{"formula": "regular Ga-O bonding site near the all-amorphous interface of Al2O3 on In3GaZn2O8", "case": "0.4 Å into the amorphous Al2O3 from interface 1, total charge 0, reaction: Ga-O + NH3 → Ga-NH2 + H-O", "xc": "r²SCAN+rVV10", "remark": "one path at one site in one model; the products have a lower arrangement; not checked against measurements", "EFS − E(site⁰) − E(NH3, gas) [eV]": 1.31}